Crystal, Functional, Remark, Result
P63/mmc AlTi4N3(0001) on Fd-3m Si(111), r²SCAN+rVV10 with HSE06 band edges, this method failed a lab check: a barrier's change between two metals on one substrate, n-type Schottky barrier 0.243 eV; p-type Schottky barrier 0.872 eV
Pd(001) on SrF2(111) (fluorite structure), r²SCAN+rVV10 with HSE06 band edges, -, n-type Schottky barrier 4.11 eV